Calculated properties

NH₂/NH-terminated a-Si₃N₄ (4.3 NH₂ nm⁻², 4.3 NH nm⁻²), etch step (*N)3Si(NH2) + HCl(g) → (*N)3SiCl + NH3(g) (HCl replacing NH2), at the Si atom initially coordinated to four N atoms at 1.72, 1.75, 1.77 and 1.77 Å, breaking the 1.72 Å bond, 1.16 nm² supercell / r²SCAN+rVV10 (remark: not checked against measurements; a proton is already shared or passed in the adsorbed state; one patch of a glass that a learned potential made; one site of one small amorphous model; the surface is metastable, as it has a lower form) / adsorption energy before reaction (negative if bound) -1.36 eV
α-cristobalite SiO₂(101) with a single-silanol density of 4.9 nm⁻², reaction Al-O-H* + AlMe3 → Al-O-AlMe2* + CH4 (next cycle's ligand exchange; following O-H* + AlMe3 → O-AlMe2* + CH4 and then O-AlMe2* + H2O → O-AlMe(OH)* + CH4 and then O-AlMe(OH)* + H2O → O-Al(OH)2* + CH4; the grafted Al is bonded to one O and one OH of the surface), A_cell = 1.63 nm² / RPBE//r²SCAN+rVV10 (remark: not checked against measurements; the reference surface relaxed to a lower form; the starting fragment isn't quite the equation's) / adsorption energy before reaction (negative if bound) -0.71 eV / reaction energy (from the separated reactants to the separated products) -1.26 eV / reaction energy (from the separated reactants to the separated products, at the best site found) -1.26 eV / reaction energy (from the separated reactants to the adsorbed products, before desorption) -1.19 eV / desorption energy of the gaseous product -0.07 eV
bare MgO(100), etch step SOCl2(g) → Cl (on 1 Mg) + SOCl (on 2 Mg and 1 O), with the surface's Mg-O parted (SOCl2 breaking its S-Cl bond), 1.41 nm² cell / rev-vdW-DF2//r²SCAN+rVV10 (remark: not checked against measurements) / adsorption energy before reaction (negative if bound) -0.67 eV / reaction energy (from the separated reactants to the product) -1.16 eV
H-terminated Si(110) (one H per surface Si atom), etch step Br2(g) → Br (held as an anion, near the surface but with no covalent bond to it) + Br (on the site's own Si and its neighbour Si), with the surface's Si-Si (the named bond) parted (the first reaction of Br2 near the Si-Si chain bond of (*Si)(*SiH)SiBr2; once the site has reacted with 1 HBr), A_cell = 1.25 nm² / HSE06-D3(BJ)//r²SCAN+rVV10 (remark: not checked against measurements) / adsorption energy before reaction (negative if bound) -0.42 eV / reaction energy (from the separated reactants to the product) -0.17 eV
hydroxylated bixbyite In₂O₃(111) facet with bridging OH groups at a density of 3.4 per square nanometre, reaction O-H* + SiH2Cl2 → O-SiH2Cl* + HCl (first ligand exchange), A_cell = 1.78 nm² / RPBE//r²SCAN+rVV10 (remark: not checked against measurements; includes a rearrangement of the surface) / adsorption energy before reaction (negative if bound) -0.35 eV
H-Ge(100) surface (2×1, 1 H on each dimer atom), etch step (*Ge)2(*GeH)GeH + NF2(g) → (*Ge)2(*GeH)Ge• + NHF2(g) (NF2• taking H), A_cell = 1.28 nm² / HSE06-D3(BJ)//r²SCAN+rVV10 (remark: not checked against measurements) / adsorption energy before reaction (negative if bound) -0.12 eV / reaction energy (from the separated reactants to the separated products) -0.17 eV / reaction energy (from the separated reactants to the adsorbed products, before desorption) -0.40 eV / desorption energy of the gaseous product 0.23 eV
clean m-HfO₂(1̄11), reaction NH3 → NH2* + H* (dissociative adsorption), A_cell = 1.31 nm² / HSE06-D3(BJ)//r²SCAN+rVV10 (remark: not checked against measurements) / adsorption energy before reaction (negative if bound) -1.40 eV / reaction energy (from the separated reactants to the product) -0.77 eV / reaction energy (from the separated reactants to the product, at the best site found) -1.25 eV
hydroxylated m-ZrO₂(1̄11) slab carrying 4.5 bridging OH groups per square nanometre, reaction O-H* + AlEt3 → O-AlEt2* + C2H6 (first ligand exchange), A_cell = 1.33 nm² / RPBE//r²SCAN+rVV10 (remark: not checked against measurements; includes a rearrangement of the surface) / adsorption energy before reaction (negative if bound) -0.40 eV
zinc-blende-structure ZnS(110), clean, etch step Br2(g) → Br (on 1 S) + Br (on 2 Zn) (Br2 breaking its Br-Br bond), 1.22 nm² slab cell / ωB97M-V//r²SCAN+rVV10 (remark: not checked against measurements) / adsorption energy before reaction (negative if bound) -0.43 eV / reaction energy (from the separated reactants to the product) -0.46 eV
clean InAs(110) surface, reaction NH3(g) → NH2* + H* (dissociative adsorption; NH2 goes to the In atom and H to the As atom) at two bonded surface atoms (bare In and bare As), in-plane supercell area 1.57 nm² / ωB97M-V//r²SCAN+rVV10 (remark: not checked against measurements) / adsorption energy before reaction (negative if bound) -1.15 eV / reaction energy (from the separated reactants to the product) 0.49 eV
4H-SiC(0001̄):H (1 H per top C), etch step (*Si)3CH + CF3(g) → (*Si)3C• + CHF3(g) (CF3• taking H), A_cell = 0.98 nm² / HSE06-D3(BJ)//r²SCAN+rVV10 with a ωB97M-V cluster correction (remark: not checked against measurements; on the hexagonally stacked one of this polytype's two terraces) / adsorption energy before reaction (negative if bound) -0.17 eV / reaction energy (from the separated reactants to the separated products) -0.30 eV / reaction energy (from the separated reactants to the adsorbed products, before desorption) -0.57 eV / desorption energy of the gaseous product 0.27 eV
adsorbate-free amorphous Al₂O₃, etch step CH3F(g) → CH3 (on 1 O) + F (on 1 Al), with the surface's O-Al and O-Al formed, and O-Al parted (CH3F breaking its C-F bond), A_cell = 1.11 nm² / rev-vdW-DF2//r²SCAN+rVV10 (remark: not checked against measurements; one patch of a glass that a learned potential made) / adsorption energy before reaction (negative if bound) -0.82 eV / reaction energy (from the separated reactants to the product) -2.03 eV
clean InP(111)A-2×2, reaction Si2H6(g) → SiH3* + SiH3* (dissociative adsorption; SiH3 goes to the In atom and SiH3 to the P atom) at two bonded surface atoms (bare In and bare P), 1.80 nm² cell / RPBE//r²SCAN+rVV10 (remark: not checked against measurements) / adsorption energy before reaction (negative if bound) 0.23 eV / reaction energy (from the separated reactants to the product) 0.28 eV
otherwise bare InSb(110), reaction AsH3(g) + Cl* → AsH2* + HCl(g) (exchange with a surface group; the molecule's H atom bonds to the surface group's Cl atom, and the rest of the molecule stays on the surface) at a surface In atom, Sb-H at a neighbouring site, 1.80 nm² periodic surface cell / ωB97M-V//r²SCAN+rVV10 (remark: not checked against measurements) / adsorption energy before reaction (negative if bound) -0.72 eV / reaction energy (from the separated reactants to the separated products) 0.53 eV / reaction energy (from the separated reactants to the adsorbed products, before desorption) 0.32 eV / desorption energy of the gaseous product 0.21 eV
otherwise bare InN(101̄0), reaction NH3(g) + Cl* → NH2* + HCl(g) (exchange with a surface group; the molecule's H atom bonds to the surface group's Cl atom, and the rest of the molecule stays on the surface) at a surface In atom, N-H at a neighbouring site, 1.61 nm² periodic surface cell / rev-vdW-DF2//r²SCAN+rVV10 (remark: not checked against measurements) / adsorption energy before reaction (negative if bound) -1.57 eV / reaction energy (from the separated reactants to the separated products) 0.88 eV
(110) facet of ZnF₂, ligand transfer F* + Sn(acac)2 → acac* + SnF(acac), which hands acac to a top Zn atom (originally bonded to 5 F), 1.65 nm² slab cell / ωB97M-V//r²SCAN+rVV10 (remark: not checked against measurements) / adsorption energy before reaction (negative if bound) -2.26 eV / reaction energy (from the separated reactants to the separated products) -0.69 eV